1. gaseous NF2Br, name: bromodifluoroamine: ωB97M-V//ωB97X-D3(BJ) VIE 11.45 eV